CdCoO₂ (R-3m, no. 166) by PBEsol -> second-order elastic constant C12 150.6 GPa, second-order elastic constant C13 156.8 GPa, second-order elastic constant C33 249.9 GPa, second-order elastic constant C44 54.80 GPa, largest single-site spin moment (m_max) 2.490 Bohr magnetons